Calculated properties

Si3C (space group Imm2) by HSE06 -> density of states within about 0.2 eV of the Fermi level 0.052 states/eV per atom